Task: estimate the HSE06+D3(BJ) result for a free-standing 2D crystal of monoclinic PtSe₄ (P2₁/c) (layer count 1) (remark: doubtful: it includes the strain energy of another functional's geometry).
Answer: formation energy from the elements -0.05 eV atom⁻¹

Q: What does GGA-PBEsol give for trigonal SnInO₃ (P3̄1m)?
A: The formation energy from the elements is -1.48 eV atom⁻¹.

Q: What does r²SCAN give for trigonal Zn₂Sc₂O₅ (P3̄m1)?
A: The formation energy from the elements is -2.69 eV atom⁻¹.

Q: What does MACE-MPA-0 (machine-learned potential) give for cubic GaInYLa (F4̄3m)?
A: The formation energy from the elements is -0.53 eV atom⁻¹.

Task: estimate the optPBE-vdW result for monoclinic MoNbAs₂ (Pc).
Answer: formation energy from the elements -0.39 eV atom⁻¹

Q: What does DFT-LDA give for tetragonal TlNa₂PS₄ (I4̄2m) (remark: doubtful: it includes the strain energy of another functional's geometry)?
A: The formation energy from the elements is -0.79 eV atom⁻¹.

Task: estimate the rev-vdW-DF2 result for Bi2In2Ga2Se9 (C2/m).
Answer: formation energy from the elements -0.41 eV atom⁻¹

Q: What does r²SCAN give for orthorhombic GaInSr₂O₅ (Ima2) (remark: doubtful: it includes the strain energy of another functional's geometry)?
A: The formation energy from the elements is -2.53 eV atom⁻¹.

Task: estimate the GGA-PBEsol result for orthorhombic Al₂Pt₃Ni₃ (Fmmm).
Answer: formation energy from the elements -0.61 eV atom⁻¹

Task: estimate the r²SCAN result for monoclinic ordered Hf₂.₇₅Ti₀.₂₅N₄ (Pm).
Answer: formation energy from the elements -1.85 eV atom⁻¹

Task: estimate the r²SCAN result for Ti4Co3Pd (R-3m) (remark: doubtful).
Answer: formation energy from the elements -0.41 eV atom⁻¹

Q: What does PET-OMat-S (machine-learned potential) give for monoclinic Pt₃VS₂Se₆ (Pm) (remark: doubtful: it includes the strain energy of another functional's geometry)?
A: The formation energy from the elements is -0.41 eV atom⁻¹.